Computed values

With DFT-r2SCAN, we obtain for SrNi5Ge2P (Cmcm, #63) a magnetic moment per atom of 0.00 μB per atom.
With DFT-r2SCAN, we obtain for YCuAs2 (P2_1/m, #11) a theoretical VBM–CBM gap of 0.00 eV.
With r²SCAN+rVV10, we obtain for KNbCl6 (I-4, #82) a density ρ of 2.50 g/cm^3 and an atomization energy per atom of 3.73 eV atom⁻¹.
Calculations on LaMgSi2 (I4_1/amd, #141) with DFT-PBE yield a density ρ of 4.21 g/cm^3, a signed distance to the hull of all other phases (positive above) of -29 meV per atom, an atomization energy per atom of 4.29 eV atom⁻¹ and a Fermi-level density of states of 0.25 per eV per atom.
With DFT-r2SCAN, we obtain for ordered RuPSe0.5S0.5 (P2_1, #4) a cell volume per atom of 15.9 Å³/atom.
Calculations on Al(IO3)3 (P63) with DFT-r2SCAN yield a density ρ of 4.95 g/cm^3, a signed distance to the hull of all other phases (positive above) of -49 meV per atom and an atomization energy per atom of 3.40 eV atom⁻¹.
With r²SCAN+U fit to orders, we obtain for LiFeF4 (P-42_1m, #113) (transition: Néel) a MFA antiferromagnetic transition temperature T_N by energy-mapping analysis of 206 K, a Weiss constant from a fit to ordered spin states of -217 K, a spin-wave bandwidth (total-energy mapping method) of 22 meV and a spin-wave velocity vsw from exchange constants fitted to different magnetic orders of 7.3 km s⁻¹.
With r²SCAN+rVV10, we obtain for Rb2TaBr6 (Fm-3m) a ΔHf of -1.51 eV atom⁻¹.
With DFT-HSE06, we obtain for SrGeTeO6 (P312, #149) a theoretical VBM–CBM gap of 5.25 eV.
Calculations on Sm3Zn11 (Immm) with DFT-PBE yield a G of 35.9 GPa and an E-modulus of 92 GPa.
With DFT-HSE06, we obtain for NaVN2 (R-3m, #166) a theoretical VBM–CBM gap of 0.27 eV.
With DFT-HSE06, we obtain for Ag2S (P42_12, #90) a theoretical Eg (direct) of 1.48 eV. Experimentally, Ag2S (P21/c) has a band gap of 1.0 eV (300 K).